Calculated properties

| compound | case | functional | remark | result |
|---|---|---|---|---|
| Ru(0001) with a quarter monolayer of atomic oxygen adsorbed at hcp hollows in a (2×2) arrangement | surface Ru atom (bonded to 9 Ru, and to Cl of the adsorbate; 1.2 Å below the adsorbate-free surface's top heavy atom; one of 4 alike) beside reacted BCl3 (split into BCl2 (on O and Ru) and Cl (on Ru)), coverage 0.99 × 10¹⁴ cm⁻² | PBEsol ΔSCF on r²SCAN+rVV10 geometries | its lab check passed, but had no case like this; other products may be lower | core-level Ru 3d5/2 binding energy (from the Fermi level, calibrated to one measured line) 279.73 eV; core-level Ru 3d5/2 binding-energy shift (relative to the substrate's own line) -0.26 eV |
| bare RuAl(110) | surface Ru atom (bonded to 6 Al and 4 Ru, and to 2 C of the adsorbate; 0.2 Å above the adsorbate-free surface's top heavy atom; one of 2 alike) beside intact adsorbed Cr(CO)6, coverage 1.00 per nm² | r²SCAN ΔSCF on r²SCAN+rVV10 geometries | its lab check passed, but had no case like this; its calibration, in a metal, may not carry over; at best metastable, as a reacted form is lower | core-level Ru 3d5/2 binding energy (from the Fermi level, calibrated to one measured line) 279.19 eV |